| crystal | system | functional | remark | result |
|---|---|---|---|---|
| atomic O on the Al-terminated Al3Ta(110) surface | 1.4 O atoms/nm², most stable site | rev-vdW-DF2 | this method missed its lab check on pure metals | oxygen chemisorption energy (gas reference: H₂O minus H₂, exothermic negative) -1.63 eV |
| AlMe2Cl adsorbed on α-cristobalite SiO2(101) with 2.4 OSiMe3 and 2.4 OH per nm² | coverage 0.61 per nm², intact | r²SCAN+rVV10 | not checked against measurements; distant slab atoms move, so it may depend on the cell's size; one of several forms of this termination | adsorption energy relative to ½ [AlMe2Cl]2 -0.50 eV |
| 2×2 adatom structure of clean Si(111) | reaction P2(g) → P2* (adsorption of a growth species), 1.54 nm² cell | rev-vdW-DF2//r²SCAN+rVV10 | not checked against measurements; a bond of the slab itself opens; includes a rearrangement of the surface | adsorption energy E_ad (more negative means stronger binding) -2.86 eV |
| atomic boron on Mo(110) | 1.8 B atoms/nm², most stable site | BEEF-vdW on rescaled rev-vdW-DF2 geometries | the same calculation in rev-vdW-DF2 missed its lab check on pure metals | adsorption energy of B relative to gas-phase BH₃ − 3/2 H₂ (negative = exothermic) -0.76 eV |
| AlMe3 adsorbed on hydroxylated tetragonal SrTiO3(001), SrO-ended, with 3.3 OH that bridge two Sr and 3.3 lattice OH per nm² | coverage 0.83 per nm², intact | ωB97M-V//r²SCAN+rVV10 | not checked against measurements; the real surface's reconstruction is left out; the surface is metastable, as it has a lower form; a bond of the surface opens | adsorption energy referenced to half a gas-phase Al2Me6 dimer -2.11 eV |
| one NH3 molecule on free-standing monolayer h-BN with a ten-atom hole (two fused rings) whose 8 rim atoms each carry one H | the relaxed defect's two sides differ, and one is called the upper | rev-vdW-DF2 on r²SCAN+rVV10 geometries | r2SCAN+rVV10 missed its lab check on the few such cases measured | adsorption energy (in its physisorption well on the upper side, negative if bound) -0.330 eV |
| AlMe3 adsorbed on hydroxylated α-Al2O3(0001), with 5.1 terminal OH and 5.1 bridging OH per nm² | coverage 0.73 per nm², intact | r²SCAN+rVV10 | not checked against measurements | adsorption energy referenced to half a gas-phase Al2Me6 dimer -0.91 eV |
| AlCl3 adsorbed on Ru(0001), with a full layer of H in fcc hollows | coverage 0.99 per nm², intact | rev-vdW-DF2 | not checked against measurements | adsorption energy referenced to half a gas-phase Al₂Cl₆ molecule 0.03 eV |
| AlMe3 adsorbed on bare Ge(111), with adatoms and rest atoms (2×2) | coverage 0.60 per nm², intact | ωB97M-V//r²SCAN+rVV10 | the same calculation in r2SCAN+rVV10 missed its lab check; at best metastable, as a reacted form is lower in r2SCAN+rVV10 | adsorption energy referenced to half a gas-phase Al2Me6 dimer -0.49 eV |
| atomic oxygen on Pd(100) | 1.6 O atoms/nm², most stable site | r²SCAN+rVV10 on rescaled rev-vdW-DF2 geometries | the same calculation in rev-vdW-DF2 missed its lab check on pure metals | oxygen chemisorption energy (gas reference: H₂O minus H₂, exothermic negative) 0.93 eV |
| AlMe2Cl adsorbed on GaN(10-10), with one OH on each top Ga and one H on each top N | coverage 1.01 per nm², intact | r²SCAN+rVV10 | not checked against measurements | adsorption energy relative to ½ [AlMe2Cl]2 -1.23 eV |
| AlCl₃ on chlorinated r-TiO₂(110) with terminal and bridging Cl densities of 2.6 and 2.6 nm⁻² | coverage 0.87 per nm², intact | r²SCAN+rVV10 | not checked against measurements; depends on the slab's thickness | adsorption energy referenced to half a gas-phase Al₂Cl₆ molecule -1.05 eV |
| AlN (000-1) surface, 2×2, Al adatoms, otherwise adsorbate-free | reaction GaCl(g) → GaCl* (adsorption of a growth species), 1.00 nm² cell | r²SCAN+rVV10 | not checked against measurements; a bond of the slab itself opens | adsorption energy E_ad (more negative means stronger binding) -1.55 eV |
| AlCl3 adsorbed on bare diamond(100), with symmetric dimers (2×1) | coverage 0.99 per nm², intact | rev-vdW-DF2//r²SCAN+rVV10 | the same calculation in r2SCAN+rVV10 missed its lab check; partly dissociated, with a bond stretched by over 18% | adsorption energy referenced to half a gas-phase Al₂Cl₆ molecule -1.51 eV |
| H-capped (2×2) GaP(001) | reaction As2(g) → As2* (adsorption of a growth species), one H on each dimer, 1.18 nm² cell | RPBE//r²SCAN+rVV10 | not checked against measurements | adsorption energy (negative if bound) 0.17 eV |
| AlMe3 adsorbed on β-Si3N4(0001) with 6.0 Si-H and 6.0 NH per nm² | coverage 0.67 per nm², intact | HSE06-D3//r²SCAN+rVV10 | not checked against measurements | adsorption energy referenced to half a gas-phase Al2Me6 dimer -0.58 eV |